We ran PBEsol on HSE06 geometries on an interstitial nitrogen atom in indium gallium zinc oxide in #10 (Ga and Zn ordered in rows, charge +1, spin 1, about Cs symmetry, nucleus: In with 5 O at 2.09 to 2.26 Å and 1 N at 2.26 Å, 2.26 Å from the atom with the most spin, mean of 2 alike) (remark: this charge is never the stable one; the isotropic part lacks core polarization) and found that its isotropic hyperfine coupling constant a_iso for ¹¹⁵In is 110 MHz and its anisotropic ¹¹⁵In hyperfine interaction constant b (A∥ = a + 2b) is 12.7 MHz.
When Cu on In's site in bixbyite In2O3 in Ia-3 (charge +1, spin 3/2, on the In site with 6 O at a mean 2.18 Å, about C1 symmetry, nucleus: In with 5 O at 2.09 to 2.18 Å, 3.49 Å from the atom with the most spin) is calculated with DD-PBE0 on HSE06 geometries (remark: the ground state is unsure; the isotropic part lacks core polarization), the isotropic hyperfine coupling constant a_iso for ¹¹⁵In is -86.0 MHz and the anisotropic ¹¹⁵In hyperfine interaction constant b (A∥ = a + 2b) is 0.93 MHz.